Simulation summary

Within HSE06 ΔSCF on r²SCAN+rVV10 geometries, a C atom (in C4H12NSi; bonded to 3 H and C; one of 2 alike) of the adsorbed product of the step O-H* + SiH2(NEt2)2 → O-SiH2(NEt2)* + HNEt2 on hydroxylated (-111) surface of monoclinic HfO2 (2.3 terminal OH/nm², 2.3 bridging OH/nm², 2.3 H2O/nm²) (coverage = 0.76/nm2) (remark: its lab check passed, but had no case like this; the product may have lower forms) is found to have a C 1s binding energy (referenced to the vacuum level of the adsorbate-free surface, calibrated to one measured line) of 289.80 eV. C diffusion along the coincidence interface of Cu(111) with C-terminated 3C-SiC(-1-1-1) (commensurate 13:9 interface supercell, rotated 13.9°, SiC strained -1.4%/-1.4%) was studied in GGA-PBEsol (remark: the same calculation in r2SCAN missed its lab check; an idealized interface), where its diffusion activation energy along [-101], including any defect formation equals 1.15 eV, its diffusion activation energy along [1-21], including any defect formation equals 1.15 eV, its activation energy in the easiest direction minus the bulk value equals -0.05 eV and its activation energy of the triple product sδD_gb minus that of bulk diffusion (easiest direction) equals -0.26 eV. Within PBEsol ΔSCF on HSE06 geometries, an N atom (bonded to 3 Si at 1.66 to 1.83 Å; 3.4 Å from the defect's centre; 2.5 Å into the amorphous Si3N4 from the interface) at an N vacancy (charge +1; 3.2 Å into the amorphous Si3N4 from the interface) in a stack of Si3N4/Si(001) (remark: atoms' shifts narrowly missed their lab check; one small model of the interface; a final state kept from drawing electrons into an empty level) is found to have a ΔEB(N 1s) referenced to the average line position inside the a-Si3N4 layer without the defect of 0.62 eV, an initial-state component of the N 1s binding-energy shift, referenced to the average peak position inside the pristine a-Si3N4 of 0.77 eV and a core-hole relaxation contribution to the N 1s chemical shift vs. the defect-free a-Si3N4 interior average of -0.15 eV. cubic platinum (Fm-3m) (under uniaxial tension along [100], all other stress components relaxed) was studied in r²SCAN (remark: a lower, probably false magnetic state was set aside; past the first instability in r2SCAN), where its strain energy at 22.5% tensile strain equals 298.2 meV/atom, its strain energy at 25% tensile strain equals 356.7 meV/atom, its strain energy at 27.5% tensile strain equals 416.0 meV/atom, its strain energy at 30% tensile strain equals 475.5 meV/atom, its strain energy at 32.5% tensile strain equals 534.5 meV/atom and its strain energy at 35% tensile strain equals 592.8 meV/atom. Within r²SCAN on HSE06 geometries, Li on the Al site paired with a H interstitial in 2H-aluminum nitride (charge 0, spin 1/2, about Cs symmetry, nucleus: H with 1 N at 1.01 Å and 1 Li at 1.83 Å, part of the defect, 2.77 Å from the atom with the most spin) is found to have an isotropic hyperfine constant a of the ¹H nucleus of 1.03 MHz, an axial component b of the ¹H hyperfine tensor (with A∥ = a + 2b) of 3.06 MHz and a net unpaired spin inside the atomic Voronoi polyhedron of 0.003 electrons. An ordered alloy formed by replacing 1 out of every 8 In atoms with Cd in indium phosphide (F-43m) (charge-neutral In7CdP8 cell with F-43m symmetry, sheared on the (111) plane in the [11-2] direction, remaining stresses relaxed to zero) was studied in r²SCAN, where its τ_true(γ = 1.4%) equals 0.26 GPa, its τ_true(γ = 3.5%) equals 0.65 GPa, its τ_true(γ = 7%) equals 1.26 GPa, its τ_true(γ = 10.5%) equals 1.84 GPa, its τ_true(γ = 14%) equals 2.36 GPa and its τ_true(γ = 17.5%) equals 2.81 GPa. Within PBEsol ΔSCF on r²SCAN+rVV10 geometries, a surface O atom (bonded to 2 Ti, and to Si of the adsorbate; 1.1 Å below the adsorbate-free surface's top heavy atom) beside intact adsorbed trisilylamine on hydroxylated (001) face of anatase-phase TiO2 bearing 4.7 terminal OH groups per square nanometer (coverage = 0.78/nm2) (remark: its lab check passed, but had no case like this; the real surface's full reconstruction is left out) is found to have an O 1s binding energy (referenced to the vacuum level of the adsorbate-free surface, calibrated to one measured line) of 536.51 eV and an oxygen 1s core-electron binding energy shift (ΔCEBE) from the same level in the substrate of 0.83 eV. Within r²SCAN molecular dynamics, one impact of a neutral 50 eV Ar atom on pristine Cu(111) (snapshot at maximum force on the projectile, 75° off normal, 0 K slab, initial line of flight 1.68 and 0.98 Å from two outermost-layer Cu atoms) (remark: one trajectory, not a mean) is found to have a projectile force F_proj of 15.6 eV/Å, a d(projectile–nearest Cu) of 1.72 Å, a projectile position along the inward surface normal, with the highest host atom as zero of -1.65 Å and a projectile kinetic energy of 44.76 eV. One He atom in amorphous In2O3 (at one cell's bottleneck, in a ring of 3 In and 3 O atoms, centred 1.82 Å from the nearest atom of the undisturbed glass, closest contact He to O 2.03 Å) was studied in PBE0-D3(BJ) on r²SCAN+rVV10 geometries (remark: not checked against measurements; a learned potential made the glass), where its Ea for permeation (highest transition state on the easiest route through the glass vs. the free gas) equals 1.79 eV and its diffusion activation energy ED (maximum along the most favourable pathway through the glass, measured from the most stable site) equals 1.71 eV. Within r²SCAN, Li on the Sr site in orthorhombic strontium bismuth tantalate (Cmc2_1) is found to have a N_unpaired (q = +1) of 0.0, a N_unpaired (q = 0) of 1 and a N_unpaired (q = -1) of 0.0. Y diffusion by exchange with a vacancy in cubic purple plague (Fm-3m) (occupying the Al lattice site, associated with a missing Al atom) was studied in optB86b-vdW on r²SCAN geometries (remark: not checked against measurements; may not be converged with the cell's size), where its impurity–vacancy binding energy (positive if attractive) equals 0.64 eV. Within DFT-LDA, an electrically neutral 180° domain boundary in a monolayer of GeS in the SnS structure type (at +4% strain along the armchair axis with the other axis held, started between two rows, two walls per 10 cells) (remark: not checked against measurements; the wall may be at a saddle, and functionals differ widely) is found to have a domain-wall energy per unit length (negative when stripes are favoured) of 87.68 meV/Å, a wall width from the steepest gradient between rows of 4.0 Å and a peak polar displacement between the walls normalised to that of the uniformly polarised layer of 0.99. Within ωB97X-D3(BJ), the transition state of the gas-phase ligand exchange SiH3I + AlH3 → SiH4 + AlH2I (singlet path) is found to have a length of the Si-I bond being cleaved of 2.73 Å, a Si-I Mayer bond order (breaking bond) of 0.66, a length of the Al-H bond being cleaved of 1.67 Å, an Al-H Mayer bond order (breaking bond) of 0.46, a d(Si–H) of the forming bond of 1.71 Å and a Mayer bond order of the forming Si-H bond of 0.45. Cleavage fracture on a (111) plane decorated with Zn_Rh substitutional defects in cubic rhodium (Fm-3m) (Zn coverage 4.0 atoms nm⁻² or 1 per 4 primitive 1×1 cells, no net cell charge, cleavage through a 2.19 Å interlayer gap) was studied in r²SCAN (remark: r2SCAN probably overstates the clean faces' magnetism), where its unrelaxed separation energy at an opening displacement of 0.25 Å equals 0.414 J/m², its unrelaxed separation energy at an opening displacement of 0.45 Å equals 1.032 J/m², its unrelaxed separation energy at an opening displacement of 0.65 Å equals 1.674 J/m², its unrelaxed separation energy at an opening displacement of 0.9 Å equals 2.380 J/m², its unrelaxed separation energy at an opening displacement of 1.4 Å equals 3.363 J/m² and its unrelaxed separation energy at an opening displacement of 2.2 Å equals 4.061 J/m². Within DFT-LDA, polar orthorhombic (Pca21) HfO2 with La on 3.12% of the cation sites and V on 3.12% of the cation sites (stress-free, one quasi-random Hf30LaVO64 cell, single domain, axis 1 the long one and 3 along the polarization as counted from fluorite) (remark: not checked against measurements) is found to have a stiffness coefficient C11 of 306 GPa, a stiffness coefficient C22 of 370 GPa, a stiffness coefficient C33 of 355 GPa, a stiffness coefficient C23 of 111 GPa, a stiffness coefficient C13 of 79 GPa and a stiffness coefficient C12 of 109 GPa. Within RPBE//r²SCAN+rVV10, the reaction OH(surface) + 1/2 Br2(g) → Br(surface) + 1/2 O2(g) + 1/2 H2(g) on GaN (0001) face bearing H2O on one in four first-layer Ga atoms and OH on all the others, once Br has displaced 5.7 OH/nm² (1.05 nm^2 surface supercell) (remark: not checked against measurements; a rebuilt layer, which a real surface needn't reach; the polar slab has an unscreened field; the starting surface has a lower form) is found to have a mean energy of reaction for building up this coverage from zero of 1.29 eV. Within r²SCAN ΔSCF on r²SCAN+rVV10 geometries, a surface Si atom (bonded to O and 2 Si, and to O of the adsorbate; 1.4 Å below the adsorbate-free surface's top heavy atom) beside reacted SOCl2 (split into Cl2S (with no bond to the surface) and O (on Si)) on (OH + H)/Si(100)-(2×1) (one pair per dimer, all OH on one side of the row) (coverage = 0.85/nm2) (remark: its lab check passed, but had no case like this; the surface is metastable, as it has a lower form; other products may be lower) is found to have a Si 2p3/2 binding energy (referenced to the vacuum level of the adsorbate-free surface, calibrated to one measured line) of 105.26 eV, a silicon 2p3/2 core-electron binding energy shift (ΔCEBE) from the same level in the substrate of 1.69 eV, an initial-state contribution to the Si 2p3/2 core-level shift relative to the substrate peak of 0.91 eV and a ΔBE_final(Si 2p3/2) vs. substrate peak of 0.78 eV. gaseous YEt2(OH) (name: diethyl(hydroxo)yttrium) was studied in binary-encounter-Bethe (BEB) theory on Hartree-Fock orbitals with an ωB97M-V threshold (remark: not checked against measurements), where its total cross section for ionization by electron impact at 8 eV equals 0.0326 Å², its total cross section for ionization by electron impact at 10 eV equals 0.733 Å², its total cross section for ionization by electron impact at 12 eV equals 1.56 Å², its total cross section for ionization by electron impact at 15 eV equals 3.33 Å², its total cross section for ionization by electron impact at 20 eV equals 7.14 Å² and its total cross section for ionization by electron impact at 30 eV equals 12.5 Å². Within HSE06 on r²SCAN geometries, a Zn atom (bonded to 4 O; 2.69 Å from the defect) at an O vacancy (charge +2; the missing O was bonded to 2 In and 2 Zn; nearest metals In at 2.4 Å, In at 2.7 Å, Zn at 2.7 Å, Zn at 2.7 Å and Zn at 2.7 Å) in amorphous In-Zn oxide (In:Zn = 1:1) (remark: such values missed their lab check; a learned potential made the glass) is found to have a nuclear quadrupole coupling constant C_Q of ⁶⁷Zn of 24.9 MHz. Within r²SCAN on HSE06 geometries, Nb on the Zr site paired with a vacant O site in monoclinic zirconia (P2_1/c) (charge -1, spin 1, on the O site with 4 Zr at a mean 2.21 Å, about C1 symmetry, nucleus: Zr with 7 O at 2.05 to 2.29 Å, 3.43 Å from the atom with the most spin) (remark: not checked against measurements) is found to have an e²qQ/h (⁹¹Zr) of -19.8 MHz. An N atom (in C6H18N3Ti; bonded to 2 C and Ti, and to W of the surface) of the adsorbed product of the step Ti(NMe2)4 → Ti(NMe2)3* + NMe2* on 0.5 ML O(3-fold hollow)/W(110)-(2×1) (coverage = 0.88/nm2) was studied in RPBE ΔSCF on r²SCAN+rVV10 geometries (remark: its lab check passed, but had no case like this; the product may have lower forms), where its BE(N 1s) relative to the Fermi edge with single-line experimental calibration equals 398.31 eV. The etch step (*N)2(*NH)SiF + HF(g) + H2O(g) → (*N)(*NH)SiF2 + *NH + H2O(g) (HF breaking the Si-N back bond (to *N), with H2O as the proton's relay) on β-Si3N4(0001) surface with 6.0 NH2 and 6.0 NH groups per nm² (1.50 nm^2 surface supercell) was studied in r²SCAN+rVV10 (remark: the saddle covers only a later part of the step), where its zero-point energy contribution to the activation energy from the adsorbed state equals 0.04 eV and its zero-point vibrational energy correction to the TS energy, with separated reactants as the zero of energy equals 0.20 eV. Within r²SCAN+rVV10, the band of the Si-O stretch of O bonded to three Al and Si (mixed with the symmetric Al-O stretch of O bonded to three Al and Si; one mode per cell) at the reacting site after the step SiMe2(NMe2)2 → SiMe2(NMe2)* + NMe2* on bare α-Al2O3(0001) (1.4 nm² cell) (remark: such values missed their lab check in r2SCAN+rVV10; other bonds also changed, which the equation doesn't show; the product may have lower forms) is found to have an ω_harm of 791 cm-1. Within GGA-PBEsol, the band of the bend of CH bonded to two C and Hf (mixed with the C-C stretch of CH bonded to two C and Hf; the 3rd highest in wavenumber of 6 such; 2 modes per cell) at the reacting site before the step O-Hf(C5H5)(NMe2)(OH)* + H2O → O-Hf(C5H5)(OH)2* + HNMe2 (earlier: HfCp(NMe2)3 binds at O-H and loses NMe2 as HNMe2, then H2O replaces the grafted group's NMe2 with OH, releasing HNMe2) on (101) surface of α-cristobalite SiO2 with 4.9 Q³ silanols/nm² (supercell cross-section 1.6 nm²) (remark: not checked against measurements) is found to have an infrared band strength per cell for out-of-plane polarisation of 0.8 km/mol.